DFT results

crystal & symmetry & system & functional & remark & result \\
\hline
CoNiCu & Imm2 & -1.5% biaxial strain in the (100) plane & EAM (force field) & - & energy difference ΔE with respect to the unstrained lattice 5.071 meV per atom; mean in-plane normal stress in the tension-positive convention -4.898 GPa \\
Al2AsSb & R3m & +1.5% biaxial strain in the (0001) plane & PET-OMat-S (machine-learned potential) & - & energy difference ΔE with respect to the unstrained lattice 4.410 meV per atom; mean in-plane normal stress in the tension-positive convention 1.731 GPa \\
Ba4Nb2O9 & P63/m & +1.6% biaxial strain in the (0001) plane & GGA-PBEsol & - & energy difference ΔE with respect to the unstrained lattice 3.783 meV per atom; mean in-plane normal stress in the tension-positive convention 2.273 GPa \\
PbSnO2 & - & sheet, -1.5% uniaxial strain along a shortest lattice vector & MACE-MPA-0 (machine-learned potential) & - & energy difference ΔE with respect to the unstrained lattice 0.029 meV per atom; 2D uniaxial stress σ (positive in tension) -0.019 N/m \\
SrPbTi2O6 & Imm2 & -1.5% uniaxial strain along [001] & r2SCAN meta-GGA & - & energy difference ΔE with respect to the unstrained lattice 1.487 meV per atom; uniaxial stress σ (positive in tension) -2.668 GPa \\
LiCuTi4S8 & F-43m & -1% uniaxial strain along [111] & GGA-PBE & - & energy difference ΔE with respect to the unstrained lattice 0.503 meV per atom; uniaxial stress σ (positive in tension) -0.896 GPa \\
MgGeN2 & R-3m & +2% biaxial strain in the (0001) plane & vdW-DF-C09 & - & energy difference ΔE with respect to the unstrained lattice 12.30 meV per atom; mean in-plane normal stress in the tension-positive convention 9.558 GPa \\
CuSbS2 & Pnma & +5.4% shear strain between [100] and [001] & PET-MAD-S 1.6 (machine-learned potential) & - & energy difference ΔE with respect to the unstrained lattice 4.009 meV per atom; shear component of the stress tensor 1.155 GPa \\
ordered ZnS0.5Se0.5 & P3m1 & +1.5% uniaxial strain along [11-20] & PET-OMat-S (machine-learned potential) & - & energy difference ΔE with respect to the unstrained lattice 1.245 meV per atom; uniaxial stress σ (positive in tension) 1.204 GPa \\
GeSc2S2Te2 & - & nanosheet, +2% biaxial strain in its plane & SevenNet-0 (machine-learned potential) & - & energy difference ΔE with respect to the unstrained lattice 5.740 meV per atom; average in-plane stress (tensile positive) 2.326 N/m \\
NbMo3S8 & Imm2 & -2.4% uniaxial strain along [100], other dimensions held & DFT-LDA & - & energy difference ΔE with respect to the unstrained lattice 7.687 meV per atom; uniaxial stress σ (positive in tension) -6.079 GPa \\
ordered In0.5Ga0.25Al0.25As0.75P0.25 & Cm & -1.2% biaxial strain in the (001) plane & PET-OMat-S (machine-learned potential) & - & energy difference ΔE with respect to the unstrained lattice 2.393 meV per atom; mean in-plane normal stress in the tension-positive convention -1.266 GPa \\
Sc2GeSiO7 & Cm & +4.5% shear strain between [010] and [001] & GGA-PBE & - & energy difference ΔE with respect to the unstrained lattice 5.816 meV per atom; shear component of the stress tensor 3.323 GPa \\
ordered InAs0.5Sb0.5 & P3m1 & +2% biaxial strain in the (0001) plane & GGA-PBE & - & energy difference ΔE with respect to the unstrained lattice 7.067 meV per atom; mean in-plane normal stress in the tension-positive convention 1.659 GPa \\
Ba3ZrTi2O9 & Amm2 & +2% biaxial strain in the (001) plane & rigid-ion Morse (force field) & doubtful & energy difference ΔE with respect to the unstrained lattice 11.09 meV per atom; mean in-plane normal stress in the tension-positive convention 6.378 GPa \\
SnSi2O6 & C2 & +5.4% shear strain between [001] and [010] & PET-OMAD-S (machine-learned potential) & - & energy difference ΔE with respect to the unstrained lattice 3.057 meV per atom; shear component of the stress tensor 1.243 GPa \\
Li2NiW2O8 & P-1 & -1% biaxial strain in the (010) plane & MACE-MPA-0 (machine-learned potential) & - & energy difference ΔE with respect to the unstrained lattice 1.394 meV per atom; mean in-plane normal stress in the tension-positive convention -2.026 GPa \\
MoGeSi & I4mm & -2.4% biaxial strain in the (110) plane & MACE-MPA-0 (machine-learned potential) & - & energy difference ΔE with respect to the unstrained lattice 26.84 meV per atom; mean in-plane normal stress in the tension-positive convention -13.26 GPa \\
strontium hydride fluoride (SrHF) & F-43m & -1.5% biaxial strain in the (001) plane & AM05 & - & energy difference ΔE with respect to the unstrained lattice 2.551 meV per atom; mean in-plane normal stress in the tension-positive convention -1.636 GPa \\
InGa5As6 & P3m1 & -1% uniaxial strain along [0001] & GGA-PBEsol & - & energy difference ΔE with respect to the unstrained lattice 0.852 meV per atom; uniaxial stress σ (positive in tension) -1.222 GPa \\
SnGe2Te3 & P-3m1 & +2% biaxial strain in the (0001) plane, other dimensions held & PET-OMat-S (machine-learned potential) & - & energy difference ΔE with respect to the unstrained lattice 6.342 meV per atom; mean in-plane normal stress in the tension-positive convention 1.685 GPa \\
InGa2AlP4 & Amm2 & -2% biaxial strain in the (100) plane & MACE-MPA-0 (machine-learned potential) & - & energy difference ΔE with respect to the unstrained lattice 8.595 meV per atom; mean in-plane normal stress in the tension-positive convention -3.083 GPa \\
HfNiSi & F-43m & -0.75% biaxial strain in the (001) plane & GGA-PBEsol & - & energy difference ΔE with respect to the unstrained lattice 1.966 meV per atom; mean in-plane normal stress in the tension-positive convention -2.506 GPa \\
cuprous oxide (Cu2O) & Pn-3m & -1.5% uniaxial strain along [001] & LDA+U & - & energy difference ΔE with respect to the unstrained lattice 0.101 meV per atom; uniaxial stress σ (positive in tension) -0.162 GPa \\
NbVO5 & Cm & -1.6% biaxial strain in the (001) plane & GGA-PBEsol & - & energy difference ΔE with respect to the unstrained lattice 7.335 meV per atom; mean in-plane normal stress in the tension-positive convention -5.367 GPa \\
ordered In0.5Ga0.5AlO3 & Cm & +2.25% shear strain between [001] and [010] & GGA-PBEsol & - & energy difference ΔE with respect to the unstrained lattice 0.574 meV per atom; shear component of the stress tensor 0.753 GPa \\
Sn2Pb3Si3 & Pm & -1.6% biaxial strain in the (001) plane & GGA-PBE & doubtful & energy difference ΔE with respect to the unstrained lattice 2.415 meV per atom \\
PbCdSeTe & R3m & -1.6% uniaxial strain along [0001] & GGA-PBEsol & - & energy difference ΔE with respect to the unstrained lattice 0.968 meV per atom; uniaxial stress σ (positive in tension) -0.693 GPa \\
GeSi2N4 & P21/m & +3% shear strain between [010] and [100] & PET-OMat-S (machine-learned potential) & - & energy difference ΔE with respect to the unstrained lattice 2.592 meV per atom; shear component of the stress tensor 2.467 GPa \\
Bi4PO4Cl & C2/m & -1% biaxial strain in the (001) plane & GGA-PBE & - & energy difference ΔE with respect to the unstrained lattice 1.726 meV per atom; mean in-plane normal stress in the tension-positive convention -1.274 GPa \\
ordered Ga0.5Al0.5P0.5Sb0.5 & P3m1 & +3% biaxial strain in the (0001) plane & PET-OMAD-S (machine-learned potential) & - & energy difference ΔE with respect to the unstrained lattice 15.60 meV per atom; mean in-plane normal stress in the tension-positive convention 3.291 GPa \\
Pb2SnSeTe2 & Imm2 & +0.8% biaxial strain in the (010) plane & CHGNet 0.3.0 (machine-learned potential) & - & energy difference ΔE with respect to the unstrained lattice 0.290 meV per atom; mean in-plane normal stress in the tension-positive convention 0.165 GPa \\